Calculated properties

According to r2SCAN, orthorhombic K₂FeC₄O₄ in Fddd has an E(VB) − E(VB−1) of 0.00 eV.

According to r2SCAN, orthorhombic plumbous oxide (PbO) in P2₁2₁2₁ has an E(VB) − E(VB−1) of 0.06 eV.

According to r2SCAN+rVV10, monoclinic K₃La₂BiS₆ in C2/m has an E(VB) − E(VB−1) of 0.19 eV.

According to r2SCAN, monoclinic LaAlS₃ in P2₁/c has an E(VB) − E(VB−1) of 0.00 eV.

According to r2SCAN, trigonal Li₂PrCoH₈ in P3̄m1 has an E(VB) − E(VB−1) of 0.90 eV.

According to r2SCAN, monoclinic BaLu₂F₈ in C2/m has an E(VB) − E(VB−1) of 0.07 eV.

According to r2SCAN+rVV10, Cs2PaOCl5 in I4mm has an E(VB) − E(VB−1) of 0.08 eV.

According to r2SCAN, cubic Fr₂KInF₆ in Fm3̄m has an E(VB) − E(VB−1) of 0.00 eV.

According to r2SCAN, trigonal LiNdBe₂H₈ in P3̄ has an E(VB) − E(VB−1) of 0.00 eV.

At the r2SCAN+rVV10 level, C17H18N2O2 in P-1 shows an E(VB) − E(VB−1) of 0.04 eV.

According to r2SCAN, rhombohedral Nd₆WO₁₂ in R3̄ has an E(VB) − E(VB−1) of 0.00 eV.

According to r2SCAN, monoclinic AgBSe₂ in Cc has an E(VB) − E(VB−1) of 0.33 eV.